Computed values

ordered Hf0.5Zr0.5Cl4 (No. 3)
functional: PBE+D3(BJ)
nearest-neighbor distance averaged over Cl atoms: 2.403 Å

ordered Cs2Sn0.5Ge0.5I5.5Cl0.5 (No. 8)
functional: r2SCAN
nearest-neighbor distance averaged over Cl atoms: 2.320 Å
nearest-neighbor distance averaged over I atoms: 2.832 Å